Computed values

Formula & Theory & Remark & Result & experiment \\
\hline
I-42d AgInS2(101) on F-43m InP(110) & r2SCAN+rVV10 with HSE06 band edges & - & ΔE$_{v}$ (AgInS$_{2}$ relative to InP) -0.250 eV; ΔE$_{c}$ (AgInS$_{2}$ relative to InP) -0.179 eV & - \\
magnesium cyanamide (01$\bar{1}$2) (R$\bar{3}$m)/calcium magnesium nitride (10$\bar{1}$1) (P$\bar{3}$m1) interface & r2SCAN+rVV10 with HSE06 band edges & - & ΔE$_{v}$ (MgCN$_{2}$ relative to CaMg$_{2}$N$_{2}$) -2.00 eV; ΔE$_{c}$ (MgCN$_{2}$ relative to CaMg$_{2}$N$_{2}$) -0.276 eV & - \\
aluminum niobate (20$\bar{1}$) (C2/m)/silica(10$\bar{1}$0) (P3$_{2}$21) interface & r2SCAN+rVV10 with HSE06 band edges & - & ΔE$_{v}$ (AlNbO$_{4}$ relative to SiO$_{2}$) 1.85 eV; ΔE$_{c}$ (AlNbO$_{4}$ relative to SiO$_{2}$) -0.899 eV & - \\
P-3m1 La2O3(0001) on Fd-3m Si(111), fit 2 & r2SCAN+rVV10 with HSE06 band edges & - & ΔE$_{v}$ (La$_{2}$O$_{3}$ relative to Si) -2.26 eV; ΔE$_{c}$ (La$_{2}$O$_{3}$ relative to Si) 1.90 eV & the interface of Si with La2O3: valence band offset = 3 eV (in size, film, XPS), conduction band offset = 2.3 eV (La2O3's edge is the higher, film, XPS) \\
alumina(0001) (R$\bar{3}$c)/potassium peroxide (111) (Cmce) interface & r2SCAN+rVV10 with HSE06 band edges & - & ΔE$_{v}$ (Al$_{2}$O$_{3}$ relative to KO) -0.321 eV; ΔE$_{c}$ (Al$_{2}$O$_{3}$ relative to KO) 3.64 eV & - \\
sodium chloride (110) (Fm$\bar{3}$m)/Bi$_{2}$Se$_{3}$O$_{10}$(110) (C2/c) interface, lattice match 2 & r2SCAN+rVV10 with HSE06 band edges & - & ΔE$_{v}$ (NaCl relative to Bi$_{2}$Se$_{3}$O$_{10}$) 0.579 eV; ΔE$_{c}$ (NaCl relative to Bi$_{2}$Se$_{3}$O$_{10}$) 2.57 eV & - \\
gadolinium aluminate (110) (Pnma)/lanthanum aluminate (0001) (R$\bar{3}$c) interface, lattice match 3 & r2SCAN+rVV10 with HSE06 band edges & 4f levels left out & ΔE$_{v}$ (GdAlO$_{3}$ relative to LaAlO$_{3}$) -0.208 eV; ΔE$_{c}$ (GdAlO$_{3}$ relative to LaAlO$_{3}$) 1.39 eV & - \\
sodium chloride (110) (Fm$\bar{3}$m)/BaPdS$_{2}$(010) (Cmcm) interface, lattice match 2 & r2SCAN+rVV10 with HSE06 band edges & - & ΔE$_{v}$ (NaCl relative to BaPdS$_{2}$) -2.89 eV; ΔE$_{c}$ (NaCl relative to BaPdS$_{2}$) 2.60 eV & - \\
gadolinium niobate (110) (C2/c)/Ca$_{4}$P$_{2}$O(001) (I4/mmm) interface & r2SCAN+rVV10 with HSE06 band edges & 4f levels left out & ΔE$_{v}$ (GdNbO$_{4}$ relative to Ca$_{4}$P$_{2}$O) -3.79 eV; ΔE$_{c}$ (GdNbO$_{4}$ relative to Ca$_{4}$P$_{2}$O) -0.637 eV & - \\
beryllium oxide (0001)B (P6$_{3}$mc)/alumina(01$\bar{1}$2) (R$\bar{3}$c) interface, lattice match 2 & r2SCAN+rVV10 with HSE06 band edges & - & ΔE$_{v}$ (BeO relative to Al$_{2}$O$_{3}$) -0.248 eV; ΔE$_{c}$ (BeO relative to Al$_{2}$O$_{3}$) 1.15 eV & - \\
lead fluoride (111) (Fm$\bar{3}$m)/bismuth selenide (0001) (R$\bar{3}$m) interface & r2SCAN+rVV10 with HSE06 band edges & - & ΔE$_{v}$ (PbF$_{2}$ relative to Bi$_{2}$Se$_{3}$) -1.59 eV; ΔE$_{c}$ (PbF$_{2}$ relative to Bi$_{2}$Se$_{3}$) 3.62 eV & - \\
magnesium bismuthate (101) (P4$_{2}$/mnm)/hafnium oxide (110) (Fm$\bar{3}$m) interface & r2SCAN+rVV10 with HSE06 band edges & - & ΔE$_{v}$ (Bi$_{2}$MgO$_{6}$ relative to HfO$_{2}$) -0.791 eV; ΔE$_{c}$ (Bi$_{2}$MgO$_{6}$ relative to HfO$_{2}$) -5.15 eV & - \\
barium oxide (100) (Fm$\bar{3}$m)/Bi$_{2}$Al$_{4}$O$_{9}$(010) (Pbam) interface, lattice match 2 & r2SCAN+rVV10 with HSE06 band edges & - & ΔE$_{v}$ (BaO relative to Bi$_{2}$Al$_{4}$O$_{9}$) 1.49 eV; ΔE$_{c}$ (BaO relative to Bi$_{2}$Al$_{4}$O$_{9}$) 0.861 eV & - \\
calcium stannate (010) (Pnma)/zinc sulfide (110) (F$\bar{4}$3m) interface & r2SCAN+rVV10 with HSE06 band edges & - & ΔE$_{v}$ (CaSnO$_{3}$ relative to ZnS) -1.53 eV; ΔE$_{c}$ (CaSnO$_{3}$ relative to ZnS) -0.728 eV & - \\
xenon(110) (Fm$\bar{3}$m)/RbTbS$_{2}$(10$\bar{1}$4) (R$\bar{3}$m) interface & r2SCAN+rVV10 with HSE06 band edges & 4f levels left out & ΔE$_{v}$ (Xe relative to RbTbS$_{2}$) -2.97 eV; ΔE$_{c}$ (Xe relative to RbTbS$_{2}$) 0.876 eV & - \\
sodium magnesium fluoride (001) (Pnma)/gadolinium aluminate (001) (Pnma) interface & r2SCAN+rVV10 with HSE06 band edges & 4f levels left out & ΔE$_{v}$ (NaMgF$_{3}$ relative to GdAlO$_{3}$) -3.32 eV; ΔE$_{c}$ (NaMgF$_{3}$ relative to GdAlO$_{3}$) -0.550 eV & - \\